DFT results

Compound & Symmetry & System & Method & Remark & Result \\
\hline
ferroelectric lithium tantalate & - & interstitial Mg & DD-RSH-CAM & a lower state may be missing; the guest may have taken a host atom's site; this method missed its lab check on levels & emission FWHM at room temperature for hole capture in charge state +1 0.71 eV \\
AlCl₂F/CoAl(110) with mixed Al/Co termination & - & - & detailed balance with unit sticking on rev-vdW-DF2 & this method missed its lab check on binding energies; some starts fell apart, so it may be short-lived & lg(k$_{des}$/s⁻¹) at T = 200 °C -3.8; lg(k$_{des}$/s⁻¹) at T = 300 °C -0.2; lg(k$_{des}$/s⁻¹) at T = 400 °C 2.3 \\
hydroxylated monoclinic HfO$_2$(-111) surface (2.3 terminal OH/nm², 2.3 bridging OH/nm²) & - & surface O atom (bonded to 2 Hf; 0.7 Å below the adsorbate-free surface's top heavy atom) beside the adsorbed product of the step O-H* + (O)2Hf(NEtMe)2* → (O)3Hf(NEtMe)* + HNEtMe (earlier: Hf(NEtMe)4 binds at O-H and loses NEtMe as HNEtMe, then the grafted group loses NEtMe as HNEtMe to another O-H), coverage 0.76 per nm² & r2SCAN on r2SCAN+rVV10 geometries & the product may have lower forms & ground-state partial charge on O from Bader analysis -1.20 e; final-state Bader charge of O, including the core-hole charge -0.72 e \\
isolated neutral Y–Cd diatomic system & - & lowest electronic state found, relative to the separate atoms & scalar-relativistic Hartree-Fock & not checked against measurements & interaction potential at an internuclear distance of 0.7 Å 944.0 eV; interaction potential at an internuclear distance of 0.8 Å 566.9 eV; interaction potential at an internuclear distance of 0.9 Å 344.6 eV; interaction potential at an internuclear distance of 1 Å 216.9 eV; interaction potential at an internuclear distance of 1.1 Å 141.4 eV; interaction potential at an internuclear distance of 1.2 Å 94.77 eV \\
interstitial H in a stack of orthorhombic Hf0.5Zr0.5O2 between TiN(111) electrodes & - & 1.8 Å from the electrode's outer plane at interface 2, 6.3×10¹³ per cm² & GGA-PBEsol & one site in one model & Bader charge transfer from defect to electrode, in electrons gained by the electrode -0.17; Q$_{Bader}$(H) -0.62 e \\
organosilicate glass (SiCOH) with two methyl groups to three Si (modelled as Si27C18O45H54) & - & one NH3 molecule, at one cell's bottleneck, centred 1.82 Å from the nearest atom of the undisturbed glass, closest contact H to H 2.22 Å & transition-state theory on r2SCAN+rVV10 & not checked against measurements; the glass is a bond-switching model; uncertain by an order of magnitude or more; a real film may be far more permeable & log10(P in mol/m/s/Pa) for the given cell, dilute-gas regime, 25 °C -13.5; log10(P in mol/m/s/Pa) for the given cell, dilute-gas regime, 200 °C -13.7; log10(P in mol/m/s/Pa) for the given cell, dilute-gas regime, 400 °C -13.7 \\
cubic Si (silicon) & Fd-3m, no. 227 & interstitial Al at the Frank partial of interstitial type, Burgers vector 1/3⟨111⟩, line along ⟨110⟩, fault plane (111), core structure: 5/7 ring, with every atom fourfold, one defect per 15.4 Å of line & r²SCAN & not checked against measurements & core-site defect level (+1/0) above bulk E$_v$ 0.23 eV; core-site defect level (0/-1) above bulk E$_v$ 0.35 eV \\
P42/nmc tetragonal Hf$_{0.5}$Zr$_{0.5}$O$_2$, La on 12.5% of cation sites, compensating O vacancies on 3.12% of O sites & - & stress-free, one quasi-random Hf14Zr14La4O62 cell & GGA-PBEsol & not checked against measurements; the tetragonal cell is distorted, and is tetragonal only on average & ⟨ε$_∞$⟩ 5.27 \\
alpha-aluminum oxide & R-3c, no. 167 & P dopant on an O site, net spin 0 μB at charge +5 and 1 μB at charge +4 & HISS & it has rearranged away from the named sites; an unsure charge correction; such values missed their lab check & reorganization energy in charge state +5, from the optimized geometry of charge state +4 1.45 eV; Huang-Rhys parameter for charge state +5, from the relaxed geometry of charge state +4 21; effective mode energy in charge state +5, one-dimensional +5/+4 configuration coordinate 61 meV; reorganization energy in charge state +4, from the optimized geometry of charge state +5 1.38 eV; Huang-Rhys parameter for charge state +4, from the relaxed geometry of charge state +5 20; effective mode energy in charge state +4, one-dimensional +5/+4 configuration coordinate 61 meV \\
zincite (zinc oxide) & - & oxygen divacancy, net spin 0 μB at charge +2 and 1 μB at charge +1 & HISS & one charge is never the lowest (negative U); such values missed their lab check & vertical optical transition energy for electron ionization at q = +1 1.99 eV; vertical PL energy, valence band hole captured by the defect at q = +1 1.47 eV \\
gaseous SbH2(NHMe)⁻ & - & doublet, anion of: dihydrido(methylamido)antimony & ωB97X-D3(BJ) & the ion is at best metastable & maximum Hirshfeld spin population on a single terminal H atom bonded to the central Sb 0.10; Hirshfeld spin population on the methylamido ligand 0.27 \\
α-cristobalite SiO2(101) with 4.9 single silanols per nm² & - & band of the wag of SiH2 bonded to two O (mixed with the Si-O stretch of OH bonded to Si; one mode per cell) at the reacting site after the step O-SiH3* + H2O → O-SiH2(OH)* + H2 (earlier: SiH3(NiPr2) binds at O-H and loses NiPr2 as HNiPr2), 1.6 nm² cell & rev-vdW-DF2 & not checked against measurements; the product may have lower forms & I$_{IR}$ per cell (E ⊥ surface) 16 km/mol \\